AlC$_{4}$Hf$_{6}$Si [P$\bar{6}$m2, no. 187] by PBE -> volume 15 Å³/atom